DFT results

According to r2SCAN, BaBeZnAs2 (space group P4/nmm) has a total magnetic moment per atom of 0.00 μB/atom.

According to PBE, CaMg2BN3 (space group P4/mmm) has a total magnetic moment per atom of 0.00 μB/atom.

According to r2SCAN+U, monoclinic NiMnO5As (space group C2/c) has a total magnetic moment per atom of 0.25 μB/atom.

At the r2SCAN level, cubic Nb3NaO8 (space group Pm-3m) shows a total magnetic moment per atom of 0.00 μB/atom.

At the r2SCAN+rVV10 level, trigonal Fe4Ti3P8 (space group P-3m1) shows a total magnetic moment per atom of 0.40 μB/atom.

At the r2SCAN level, cubic YLiRb2F6 (space group Fm-3m) shows a total magnetic moment per atom of 0.00 μB/atom.

According to r2SCAN, orthorhombic Al2Cu5BaGe (space group Cmcm) has a total magnetic moment per atom of 0.00 μB/atom.

At the HSE06 level, monoclinic TiZnLi2O4 (space group Pm) shows a total magnetic moment per atom of 0.00 μB/atom.

According to PBE, Sc3Pt4Al (space group P63/mmc) has a total magnetic moment per atom of 0.00 μB/atom.

At the PBE level, rhombohedral Bi8Te9 (space group R-3m) shows a total magnetic moment per atom of 0.00 μB/atom.

According to r2SCAN, Mg3N2 (space group P-3m1) has a total magnetic moment per atom of 0.00 μB/atom.

At the r2SCAN level, BaSr2Sb2 (space group P-3m1) shows a total magnetic moment per atom of 0.00 μB/atom.